orthorhombic ordered Si$_{0.5}$Sn$_{0.5}$ (Pmma, No. 51), ε$_{biax}$ = -1.5% in the (001) plane by GGA-PBE -> longest distance from Sn to its first shell of neighbours 2.789 Å, strain normal to the (001) plane 1.257 %